Calculated properties

formula  theory  remark  gravimetric density [g/cm3]  E-modulus [GPa]  average cation CN  average bond length [Å]  E_form [eV per atom]
amorphous IWO (In:W = 95:5)  r2SCAN+rVV10  a learned potential made the glass  6.982  107  5.64  2.146  -1.82